Computed values

- Cu$_{11}$Ga$_{3}$ (Amm2, #38): r2SCAN wavelength (dip in reflectance) 410 nm, reflectance (dip in reflectance) 40 %
- RhPtGa$_{4}$ (I4$_{1}$/amd, #141): r2SCAN wavelength (dip in reflectance) 440 nm, reflectance (dip in reflectance) 41 %
- Ca2CuAu3Ga4 (P-4m2): r2SCAN wavelength (dip in reflectance) 700 nm, reflectance (dip in reflectance) 62 %
- VMnFe2 (P4/mmm): r2SCAN wavelength (dip in reflectance) 670 nm, reflectance (dip in reflectance) 55 %
- Y$_{4}$NiGa$_{12}$ (Im$\bar{3}$m, #229): r2SCAN wavelength (dip in reflectance) 720 nm, reflectance (dip in reflectance) 62 %
- YHfZr$_{2}$N$_{4}$ (R3m, #160): r2SCAN wavelength (dip in reflectance) 390 nm, reflectance (dip in reflectance) 5 %
- ZrTiSn (P4/nmm, #129): r2SCAN wavelength (dip in reflectance) 500 nm, reflectance (dip in reflectance) 48 %
- Co$_{2}$HfIn (Fm$\bar{3}$m, #225): r2SCAN wavelength (dip in reflectance) 550 nm, reflectance (dip in reflectance) 44 %